Simulation summary

Calculations on a nanosheet of molybdenum diselenide (MoSe<sub>2</sub>) (+2.4% in-plane uniaxial strain perpendicular to the shortest lattice vector) with PBE yield a valence band maximum below the vacuum level of 5.36 eV.
Calculations on a sheet of SnSiCS with rev-vdW-DF2 (remark: doubtful) yield a valence band maximum below the vacuum level of 4.78 eV.
With LDA, we obtain for a nanosheet of tin disulfide (SnS<sub>2</sub>) a valence band maximum below the vacuum level of 6.91 eV.
With HSE06@PBE, we obtain for a sheet of Sn2SSe a valence band maximum below the vacuum level of 4.65 eV.